GGA-PBEsol gives NaBaIrH6 in F-43m a maximum longitudinal piezoelectric stress coefficient e of 0.47 C/m2, a maximum longitudinal piezoelectric charge constant of 16.9 pC/N, a maximum longitudinal piezoelectric voltage coefficient of 175.2 mV m/N, a highest shear piezoelectric constant d of any crystal cut of 29.2 pC/N, a hydrostatic piezoelectric coefficient d_h of 0.0 pC/N and a max. k_t² of 4.5 %.